Computed values

HSE06 hybrid DFT run on orthorhombic TiCa₄SiO₈ in Cmmm (remark: doubtful: the cell and its end members may not have kept one structure) finished: energy of mixing from Ca2SiO4 and Ca2TiO4 in the I4/mmm structure = -18.92 meV/atom